* CoPt₄ (R3̄m, no. 166): DFT-PBEsol magnetic moment per atom 0.54 μ_B/atom
* ordered Zr₀.₂₅Ti₀.₇₅Se₃ (Cm, no. 8): GFN1-xTB (tight binding) (remark: doubtful: it includes the strain energy of another functional's geometry) enthalpy of mixing ΔH_mix from the P21/m end members ZrSe₃ and TiSe₃ -20.01 meV/atom
* Mg₂Cd₃ZnTe₆ (P4̄m2, no. 115), neutral Mg monovacancy (V_Mg), 24-atom supercell, elemental reference states: DFT (r2SCAN) energy of formation 4.14 eV
* MgBeZn₂O₄ (I4̄2m, no. 121), (100)-oriented surface, 8.8 Å thin film: DFT-PBEsol surface energy γ 2.69 J m-2
* Sc6RuP2 (P31m), Hf substituting for Sc (11-fold site), 1 in 18: DFT-PBEsol substitution energy E_sub 0.28 eV
* Ca₄PBr₅ (C2/m, no. 12), Sb-on-P substitution (Sb_P), 1/4 substitution: BLYP+D3 (remark: doubtful: it includes the strain energy of another functional's geometry) substitution energy E_sub 1.01 eV
* Mg₄Zn₃ (P6₃/m, no. 176), (0001)-oriented surface, 11.5 Å thin film: hybrid DFT (HSE06) DOS within ~0.2 eV of E_F 0.353 states/eV per atom
* YScRhNi (F4̄3m, no. 216), Ti-on-Sc substitution (Ti_Sc), 1/8 substitution: hybrid DFT (HSE06) substitution energy E_sub 0.89 eV
* CsAgO (I4/mmm, no. 139), neutral Ag monovacancy (V_Ag), 36 atoms/cell: r²SCAN+D3(BJ) net spin magnetisation per cell 1 μ_B, highest spin magnetic moment among all atomic sites 0.240 μ_B
* TiTaGe (I4/mmm, no. 139): DFT-PBEsol DOS within ~0.4 eV of E_F 0.608 states/eV per atom
* Mg2WPd9 (P4/mmm), Zn substituting for Mg, 1 in 8: hybrid DFT (HSE06) DOS within ~0.4 eV of E_F 0.367 states/eV per atom
* WAl₅ (P6₃22, no. 182), Zn-on-W substitution (Zn_W), 1/8 substitution: DFT (r2SCAN) unit-cell parameter a 4.864 Å, unit-cell parameter c 8.906 Å, avg. dopant–NN distance (12 neighbors) 2.822 Å, relative change in volume per atom 0.641 %